According to DFT (r2SCAN), Pd21Pb2P6 [Fm-3m] has a formation energy per atom of -0.5 eV per atom. At the DFT (r2SCAN) level, Sn5O2(PO4)2 [P-1] shows a formation energy per atom of -1.9 eV per atom.